Computed values

gas-phase dissociative ionization e⁻ + AlMe2(iPr) → AlMe(iPr)⁺ + CH3 + 2 e⁻ | PBE0-D3(BJ)//ωB97X-D3(BJ) (remark: not checked against measurements) | thermochemical reaction threshold ΔE(0 K) 9.44 eV
polar orthorhombic (Pca21) ZrO2 with Er on 6.25% of the cation sites and compensating vacancies on 1.56% of the O sites, (111) film, +2% epitaxial strain, one Zr30Er2O63 SQS supercell | r2SCAN+rVV10 | effective coordination number (ECN) of Er 6.4 | mean Er bond length 2.268 Å | effective coordination number (ECN) of Zr 6.5 | mean Zr bond length 2.151 Å | effective coordination number (ECN) of O 3.3 | mean O bond length 2.156 Å
amorphous indium gallium zinc oxide with an atomic ratio of In:Ga:Zn = 3:1:2, Zn atom (neighbours O at 1.84, 1.93 and 1.95 Å; nearest metal Zn at 2.82 Å; 2.22 Å from the defect) at an O vacancy (charge +1; the missing O was bonded to 1 In, 1 Ga and 2 Zn; nearest metals In at 1.8 Å, Zn at 2.2 Å, Zn at 2.6 Å, Ga at 3.0 Å and Ga at 3.6 Å) | LAK on r2SCAN geometries (remark: not checked against measurements; a learned potential made the glass; the isotropic part lacks core polarization; this form is never the stable one in HSE06) | isotropic part of the ⁶⁷Zn hyperfine interaction 8.1 MHz | principal value of A(⁶⁷Zn) with the smallest magnitude 3.1 MHz | zinc-67 principal hyperfine parameter A of intermediate magnitude 5.8 MHz | ⁶⁷Zn hyperfine tensor eigenvalue of greatest magnitude 15.3 MHz
an O vacancy with added NH near the interface of amorphous SiO2 on amorphous InGaZnO4 (model 2), 0.5 Å into the amorphous InGaZnO4 from interface 2 | HISS (remark: one site in one model; the passivant doesn't stay bonded at the defect; not checked against measurements) | Eb (positive if bound) relative to an isolated NH radical at fixed charge +1 5.14 eV
free pair of neutral titanium and gallium atoms, different orbitals for different spins, lowest state found | scalar-relativistic ωB97M-V (remark: unlike r2SCAN's) | net unpaired electron count at an internuclear distance of 0.35 Å 1 | net unpaired electron count at an internuclear distance of 0.45 Å 1 | net unpaired electron count at an internuclear distance of 1.8 Å 1
an antiparallel bilayer of SnS2 on GaSe with its upper layer shifted 7/12 of the cell's long diagonal from AbbA AcB stacking, sites lettered from the bottom, anions in capitals, strained to a common lattice, AbbA BaC is at 1/3 | r2SCAN+rVV10 (remark: not checked against measurements) | stacking energy relative to AbbA BaC 9.72 meV per unit cell | interlayer separation measured between the facing planes of atoms 3.237 Å | electrostatic potential difference (vacuum above minus vacuum below) -57.4 mV
CH3CCH3(ads) → CH3CCH2(ads) + H(ads) on Al-terminated Al3Ti(110) | RPBE//rev-vdW-DF2 (remark: not checked against measurements) | ΔE_rxn (species adsorbed separately) 0.43 eV
wurtzite-type AlN with zinc substituted on 8.33% and tin on 8.33% of the cation sites, zero stress, one Al40Zn4Sn4N48 special quasirandom structure (SQS) | r²SCAN | basal-plane static dielectric constant at fixed strain 8.47 | static dielectric constant parallel to c at constant strain, ε∥^S 10.30
adsorbed C2H5 on the (10-11) surface of ruthenium, cell cross-section 0.93 nm^2 | RPBE//rev-vdW-DF2 | average formation energy per adsorbate at a coverage of 7.6 nm⁻², relative to gas-phase CH4 and H2 2.15 eV | average formation energy per adsorbate at a coverage of 8.6 nm⁻², relative to gas-phase CH4 and H2 2.44 eV | average formation energy per adsorbate at a coverage of 9.7 nm⁻², relative to gas-phase CH4 and H2 2.77 eV
gas-phase ligand exchange between MoF6 and BH3 to form MoHF5 and BH2F | ωB97M-V//ωB97X-D3(BJ) | Eckart tunnelling factor κ at 100 °C for the highest TS 1 | Eckart tunnelling factor κ at 200 °C for the highest TS 1 | Eckart tunnelling factor κ at 300 °C for the highest TS 1 | Eckart tunnelling factor κ at 400 °C for the highest TS 1
the reaction CC(O)O* → CO2* + C* on Ir(111) | rev-vdW-DF2 (remark: this method missed its lab check) | forward barrier Ea,fwd, referenced to the adsorbed reactant 0.53 eV
decomposition of adsorbed CHNH to adsorbed CH and adsorbed NH on the Ni(111) surface | RPBE//rev-vdW-DF2 | forward barrier Ea,fwd, referenced to the adsorbed reactant 0.93 eV
amorphous TiO2 with 4.1 OH/nm², functionalized by O-H* + MoOF4 → O-MoOF3* + HF, H2 adsorbed, supercell area 1.46 nm², p_gas = 10 Pa | transition-state theory on rev-vdW-DF2//r2SCAN+rVV10 (remark: not checked against measurements; one patch of a glass that a learned potential made; the reference surface relaxed to a lower form) | log10 θeq of the intact molecule at 250 °C, neglecting reactions -8.6
the reaction MoCl4* → MoCl3* + Cl* on Mo(110) precovered with 23.2 B per nm², 1.12 nm² cell | RPBE//rev-vdW-DF2 (remark: an adsorbed state may be short-lived; the barrier may be too low, as DFT didn't follow the whole path) | forward barrier Ea,fwd, referenced to the adsorbed reactant 0.74 eV
hydrogenated amorphous silicon carbonitride (SiCN:H) with 39% H (modelled as Si36N22C28H54), reaction Si-CH3 + CH3OH → Si-OCH3 + CH4 of one molecule with one Si-CH3 bond, at one 1.87 Å bond picked for a low transition state, with the attacked Si bonded to 2 N and 2 C, and the leaving C to 3 H and 1 Si at angles of 109°, 110° and 114° to the bond | r2SCAN on r2SCAN+rVV10 geometries (remark: the same calculation in r2SCAN+rVV10 missed its lab check on reaction energies; the glass is a bond-switching model) | energy change on reaction (starting from the free gas and the empty glass, by-product lost to the gas phase, negative if energetically favoured) -1.47 eV
aqueous ligand substitution [VO(OH)3] + C2H5NO2 → [VO2(C2H4NO2)(H2O)] + H2O, ligand, in any protonation state: glycinate | PBE0-D3(BJ)/SMD//B3LYP-D4 with 12 explicit outer waters (remark: not checked against measurements, and ωB97M-V/SMD's mean absolute error on binding constants is 1.8 log units) | log Keq at 25 °C -0.7